Calculated properties

HSE06+D3(BJ) predicts that Ca3Sb2S4Te2 in R-3m, rhombohedral (-1.5% biaxial strain in the (0001) plane) has a calculated lowest direct bandgap of 1.560 eV, a strain energy per atom of 3.847 meV/atom and a mean in-plane normal stress in the tension-positive convention of -1.687 GPa.